Simulation summary

Compound, Space group, Theory, Result
Hf2MnCoIr2Al2, #115, r2SCAN, mean atoms-in-molecules (AIM) basin volume for Hf 12.4 Å^3; mean atoms-in-molecules (AIM) basin volume for Mn 13.8 Å^3; mean atoms-in-molecules (AIM) basin volume for Co 14.6 Å^3; mean atoms-in-molecules (AIM) basin volume for Ir 27.2 Å^3; mean atoms-in-molecules (AIM) basin volume for Al 7.4 Å^3
Tl2PbNpCl8, #10, r²SCAN+U, mean atoms-in-molecules (AIM) basin volume for Tl 33.7 Å^3; mean atoms-in-molecules (AIM) basin volume for Pb 25.8 Å^3; mean atoms-in-molecules (AIM) basin volume for Np 18.5 Å^3; mean atoms-in-molecules (AIM) basin volume for Cl 34.9 Å^3
MnHf4N5, #87, r2SCAN, mean atoms-in-molecules (AIM) basin volume for Mn 9.5 Å^3; mean atoms-in-molecules (AIM) basin volume for Hf 10.9 Å^3; mean atoms-in-molecules (AIM) basin volume for N 12.3 Å^3
HfRhPtAl, #119, r2SCAN, mean atoms-in-molecules (AIM) basin volume for Hf 12.1 Å^3; mean atoms-in-molecules (AIM) basin volume for Rh 19.7 Å^3; mean atoms-in-molecules (AIM) basin volume for Pt 23.3 Å^3; mean atoms-in-molecules (AIM) basin volume for Al 7.9 Å^3